tetragonal Mn₄Fe₂PbGa in P4̄m2, tetragonal
functional: SevenNet-l3i5 (machine-learned potential)
remark: not the ground state; doubtful: it relaxed to a cell whose proportions differ from the given one's by over 8%
Voigt–Reuss–Hill shear modulus: 45.00 GPa
aggregate Young's modulus Y (VRH): 116.7 GPa
elastic modulus C11: 126.9 GPa
elastic modulus C12: 105.2 GPa
elastic modulus C13: 67.32 GPa
elastic modulus C33: 130.1 GPa

orthorhombic PbAl₂ZrO₆ in Amm2, orthorhombic
functional: SevenNet-l3i5 (machine-learned potential)
Voigt–Reuss–Hill shear modulus: 68.77 GPa
aggregate Young's modulus Y (VRH): 177.2 GPa
Hill-averaged Poisson ratio: 0.288
isotropic aggregate V_P: 6.011 km/s
transverse acoustic velocity v_T in polycrystalline form: 3.277 km/s
Debye temperature Θ_D from the average sound velocity: 480.4 K

hexagonal CaRh₃Ge₂ in P6/mmm, hexagonal
functional: HSE06
Voigt–Reuss–Hill shear modulus: 82.62 GPa
aggregate Young's modulus Y (VRH): 210.0 GPa
elastic modulus C11: 235.0 GPa
elastic modulus C12: 71.53 GPa
elastic modulus C13: 121.8 GPa
elastic modulus C33: 313.4 GPa

orthorhombic Ga₃AlP₃As in Pmm2, orthorhombic
functional: PET-MAD-S 1.6 (machine-learned potential)
Voigt–Reuss–Hill shear modulus: 46.54 GPa
aggregate Young's modulus Y (VRH): 115.6 GPa
Hill-averaged Poisson ratio: 0.242
empirically estimated Vickers hardness: 7.028 GPa
isotropic aggregate V_P: 5.835 km/s
transverse acoustic velocity v_T in polycrystalline form: 3.406 km/s

tetragonal MgLi₂SiS₄ in I4̄2m, tetragonal
functional: PET-OMat-S (machine-learned potential)
Voigt–Reuss–Hill shear modulus: 20.85 GPa
aggregate Young's modulus Y (VRH): 54.10 GPa
elastic modulus C11: 68.47 GPa
elastic modulus C12: 40.75 GPa
elastic modulus C13: 32.02 GPa
elastic modulus C33: 57.57 GPa

triclinic InHO in P1̄, triclinic
functional: rev-vdW-DF2
Voigt–Reuss–Hill shear modulus: 12.04 GPa
aggregate Young's modulus Y (VRH): 31.40 GPa
Hill-averaged Poisson ratio: 0.304

hexagonal Sr₂NiAg in P6₃/mmc, hexagonal, at the lattice parameters of Sr₂NiCu
functional: MACE-MPA-0 (machine-learned potential)
Voigt–Reuss–Hill shear modulus: 11.66 GPa
aggregate Young's modulus Y (VRH): 31.65 GPa
elastic modulus C11: 71.32 GPa
elastic modulus C12: 46.53 GPa
elastic modulus C13: 18.20 GPa
elastic modulus C33: 46.24 GPa

MnNiGa2 in P4/mmm
functional: MACE-MPA-0 (machine-learned potential)
remark: doubtful: it relaxed to a cell whose proportions differ from the given one's by over 8%
Voigt–Reuss–Hill shear modulus: 38.88 GPa
aggregate Young's modulus Y (VRH): 105.2 GPa
elastic modulus C11: 160.9 GPa
elastic modulus C12: 87.70 GPa
elastic modulus C13: 113.6 GPa
elastic modulus C33: 126.1 GPa

orthorhombic Cd₄SeSTe₂ in Aem2, orthorhombic
functional: PET-MAD-S 1.6+D3(BJ) (machine-learned potential)
Voigt–Reuss–Hill shear modulus: 13.97 GPa
aggregate Young's modulus Y (VRH): 38.08 GPa
Hill-averaged Poisson ratio: 0.363
isotropic aggregate V_P: 3.413 km/s
transverse acoustic velocity v_T in polycrystalline form: 1.582 km/s
Debye temperature Θ_D from the average sound velocity: 170.1 K

trigonal NiCu₄Al₅ in P3m1, trigonal
functional: PET-OMat-S (machine-learned potential)
Voigt–Reuss–Hill shear modulus: 27.45 GPa
aggregate Young's modulus Y (VRH): 76.07 GPa
elastic modulus C11: 159.5 GPa
elastic modulus C12: 87.93 GPa
elastic modulus C13: 82.87 GPa
elastic modulus C33: 171.2 GPa

rhombohedral Ba₂MnGa₂O₆ in R3̄m, rhombohedral
functional: SevenNet-l3i5 (machine-learned potential)
Voigt–Reuss–Hill shear modulus: 15.81 GPa
aggregate Young's modulus Y (VRH): 44.13 GPa
elastic modulus C11: 164.2 GPa
elastic modulus C12: 63.06 GPa
elastic modulus C13: 29.12 GPa
elastic modulus C33: 97.95 GPa

ZrAu3 in Pmmn
functional: SevenNet-0 (machine-learned potential)
Voigt–Reuss–Hill shear modulus: 15.11 GPa
aggregate Young's modulus Y (VRH): 43.66 GPa
Hill-averaged Poisson ratio: 0.445
isotropic aggregate V_P: 3.189 km/s
transverse acoustic velocity v_T in polycrystalline form: 1.002 km/s
Debye temperature Θ_D from the average sound velocity: 127.7 K

orthorhombic ordered Sn₀.₂₅Ge₀.₁₂₅Si₀.₆₂₅ in Amm2, orthorhombic
functional: PET-MAD-S 1.6 (machine-learned potential)
Voigt–Reuss–Hill shear modulus: 39.59 GPa
aggregate Young's modulus Y (VRH): 99.95 GPa
Hill-averaged Poisson ratio: 0.262
empirically estimated Vickers hardness: 5.978 GPa
isotropic aggregate V_P: 5.604 km/s
transverse acoustic velocity v_T in polycrystalline form: 3.180 km/s

orthorhombic Ge₂SnSeTe₂ in Immm, orthorhombic
functional: PET-OMat-S (machine-learned potential)
Voigt–Reuss–Hill shear modulus: 20.89 GPa
aggregate Young's modulus Y (VRH): 54.28 GPa
Hill-averaged Poisson ratio: 0.299
isotropic aggregate V_P: 3.471 km/s
transverse acoustic velocity v_T in polycrystalline form: 1.858 km/s
Debye temperature Θ_D from the average sound velocity: 205.0 K

tetragonal Ti₄Co₅Al in P4/mmm, tetragonal
functional: PET-OMat-S (machine-learned potential)
Voigt–Reuss–Hill shear modulus: 69.83 GPa
aggregate Young's modulus Y (VRH): 182.2 GPa
elastic modulus C11: 232.3 GPa
elastic modulus C12: 115.6 GPa
elastic modulus C13: 115.2 GPa
elastic modulus C33: 240.9 GPa

Ni5GaSi in P4/mmm
functional: SevenNet-l3i5 (machine-learned potential)
Voigt–Reuss–Hill shear modulus: 48.08 GPa
aggregate Young's modulus Y (VRH): 131.9 GPa
elastic modulus C11: 224.8 GPa
elastic modulus C12: 118.0 GPa
elastic modulus C13: 163.9 GPa
elastic modulus C33: 204.2 GPa

rhombohedral MgMnCo₂ in R3̄m, rhombohedral, at the lattice parameters of MgMnRh₂
functional: PET-OMat-S (machine-learned potential)
Voigt–Reuss–Hill shear modulus: 15.60 GPa
aggregate Young's modulus Y (VRH): 42.64 GPa
Hill-averaged Poisson ratio: 0.366
isotropic aggregate V_P: 3.588 km/s
transverse acoustic velocity v_T in polycrystalline form: 1.647 km/s
Debye temperature Θ_D from the average sound velocity: 228.1 K

monoclinic ZrPt₃Ge₄ in Pm, monoclinic
functional: MACE-MPA-0 (machine-learned potential)
Voigt–Reuss–Hill shear modulus: 29.52 GPa
aggregate Young's modulus Y (VRH): 82.14 GPa
Hill-averaged Poisson ratio: 0.391
isotropic aggregate V_P: 3.822 km/s
transverse acoustic velocity v_T in polycrystalline form: 1.616 km/s
Debye temperature Θ_D from the average sound velocity: 208.5 K

Ba3As2Bi in P-62m
functional: PET-OMat-S+D3(BJ) (machine-learned potential)
Voigt–Reuss–Hill shear modulus: 13.70 GPa
aggregate Young's modulus Y (VRH): 35.80 GPa
elastic modulus C11: 50.77 GPa
elastic modulus C12: 29.56 GPa
elastic modulus C13: 14.12 GPa
elastic modulus C33: 60.76 GPa

PdNi2AuIn6 in Pm
functional: SevenNet-0 (machine-learned potential)
Voigt–Reuss–Hill shear modulus: 14.72 GPa
aggregate Young's modulus Y (VRH): 41.64 GPa
Hill-averaged Poisson ratio: 0.414
isotropic aggregate V_P: 3.307 km/s
transverse acoustic velocity v_T in polycrystalline form: 1.264 km/s
Debye temperature Θ_D from the average sound velocity: 157.3 K

Cr8Ni in I4/mmm
functional: MACE-MPA-0 (machine-learned potential)
Voigt–Reuss–Hill shear modulus: 92.76 GPa
aggregate Young's modulus Y (VRH): 235.5 GPa
elastic modulus C11: 302.4 GPa
elastic modulus C12: 97.74 GPa
elastic modulus C13: 101.3 GPa
elastic modulus C33: 328.4 GPa

Ba4Hf3SnO12 in P4/mmm
functional: SevenNet-l3i5 (machine-learned potential)
Voigt–Reuss–Hill shear modulus: 96.56 GPa
aggregate Young's modulus Y (VRH): 239.3 GPa
Hill-averaged Poisson ratio: 0.239
isotropic aggregate V_P: 6.002 km/s
transverse acoustic velocity v_T in polycrystalline form: 3.513 km/s
Debye temperature Θ_D from the average sound velocity: 472.3 K

hexagonal CaPdP in P6₃/mmc, hexagonal, at the lattice parameters of SrPdP
functional: MACE-MPA-0 (machine-learned potential)
Voigt–Reuss–Hill shear modulus: 20.29 GPa
aggregate Young's modulus Y (VRH): 53.50 GPa
elastic modulus C11: 104.3 GPa
elastic modulus C12: 60.36 GPa
elastic modulus C13: 21.17 GPa
elastic modulus C33: 61.15 GPa

orthorhombic Ru₆Al₅Ge in Cmmm, orthorhombic
functional: PET-MAD-S 1.6 (machine-learned potential)
Voigt–Reuss–Hill shear modulus: 112.5 GPa
aggregate Young's modulus Y (VRH): 284.9 GPa
Hill-averaged Poisson ratio: 0.266
isotropic aggregate V_P: 6.442 km/s
transverse acoustic velocity v_T in polycrystalline form: 3.638 km/s
Debye temperature Θ_D from the average sound velocity: 509.1 K